Crystal  Space group  Case  Functional  Result
Mg2Pt9Ir  P4/mmm  -  r²SCAN+rVV10  calculated bandgap energy 0.00 eV
Mo4WAl  C2/m  +1% biaxial strain in the (001) plane  GGA-PBEsol  volume 15.4 A^3/atom